First-principles data

| Crystal | Space group | Case | Functional | Remark | Result |
|---|---|---|---|---|---|
| oxygen vacancy with an added hydrogen atom near the interface of Al₂O₃ deposited on GaN(0001) | - | 1.1 Å inside the a-Al₂O₃ layer, measured from interface 1 with the Ga-face (0001) of GaN | TASK | one site in one model; a metastable level in HSE06; the passivant doesn't stay bonded at the defect; includes a wider rearrangement of the stack; the same calculation in HSE06 missed its lab check | (+3/+2) charge transition level above the VBM of GaN 1.72 eV |
| zinc-blende boron nitride | - | Mg(B), charge 0, spin 1/2, about C3v symmetry, nucleus: B with 4 N at 1.55 to 1.57 Å, 2.74 Å from the atom with the most spin, mean of 3 alike | DD-PBE0 on HSE06 geometries | - | ¹¹B isotropic HFCC -4.36 MHz; A_dip(¹¹B) (A∥ = A_iso + 2A_dip) 0.56 MHz; ¹¹B quadrupolar coupling constant C_Q -0.15 MHz; Voronoi spin population of the atom -0.003 electrons |
| wurtzite AlN | P63mc | Mn on Al's site, charge 0, spin 2, about C3v symmetry, nucleus: Al with 4 N at 1.88 to 1.91 Å, 3.09 Å from the atom with the most spin, mean of 3 alike | HSE06 | the isotropic part lacks core polarization | ²⁷Al Fermi contact coupling A_iso 5.40 MHz; ²⁷Al dipolar hyperfine coupling b (A_∥ = a_iso + 2b) 0.78 MHz |
| silicon-rich amorphous SiN:H network in which H makes up 13% of the atoms (Si₅₂N₅₆H₁₆ cell) | - | reaction Si-Si + NH3 → Si-NH2 + H-Si of one molecule with one Si-Si bond, at one 2.37 Å bond picked as typical, with the attacked Si bonded to 2 N and 2 Si, and the leaving Si to 1 H, 2 N and 1 Si at angles of 100°, 114° and 119° to the bond | r²SCAN on r²SCAN+rVV10 geometries | not checked against measurements; the glass is a bond-switching model | pre-reaction complex (PRC) formation energy from the free gas molecule and the empty glass host -0.34 eV |
| reaction Rh(CH2CHCHCH2)(Cp)* → Rh(CH2CHCCH2)(Cp)* + H* on Rh(211) precovered with 1.7 (Cp) per nm² | - | surface cell area 1.78 nm² | RPBE//rev-vdW-DF2 | the layer rearranges into a higher form than its reference, and a lower one may exist; the search may have missed a lower arrangement of the layer; it binds differently on the clean surface | transition-state energy relative to that on the clean surface, both referenced to the gas phase 1.61 eV |
| gas-phase dissociative ionization e⁻ + TeCl(OtBu) → TeCl⁺ + OtBu + 2 e⁻ | - | - | B2GP-PLYP-D3(BJ)//ωB97X-D3(BJ) | not checked against measurements | thermochemical onset at 0 K 11.19 eV |
| hydroxylated m-ZrO₂(-111) with 2.3 terminal OH, 2.3 bridging OH and 2.3 H₂O per nm² | - | C atom (in C9H24HfN3; bonded to 3 H and C; one of 3 alike) of the adsorbed product of the step O-H* + Hf(NEtMe)4 → O-Hf(NEtMe)3* + HNEtMe, θ = 0.75 nm⁻² | PBEsol ΔSCF on r²SCAN+rVV10 geometries | not checked against measurements; the product may have lower forms | C 1s core-level shift (CLS) relative to the C atom with 3 H and one C as nearest neighbors in the free Hf(NEtMe)4 molecule -0.59 eV |
| a-SiO₂ (4.1 OH/nm²) | - | reaction O-H* + O-Pd(acac)* → (O)2Pd* + Hacac (later ligand exchange; following O-H* + Pd(acac)2 → O-Pd(acac)* + Hacac; the grafted Pd is bonded to one O and one OH of the surface), 1.45 nm² supercell | RPBE//r²SCAN+rVV10 | r2SCAN+rVV10 missed its lab check on barriers; may be largely strain; one patch of a glass that a learned potential made; the path ends above the lowest product, and the step's own rise may be far lower | overall ΔE‡ including the desorption step (greatest rise from any state to any that follows it) 2.25 eV |